compound  case  method  remark  cation layer 2–3 spacing change vs. bulk (layer 1 at surface, avg. of both sides) [%]
isolated slab with 5 metal-atom layers built from bulk P21/c ZrO2 in the (-111) orientation  each face with 4 O exchanged for NH per 44 Å²  r2SCAN+rVV10  not checked against measurements  0.3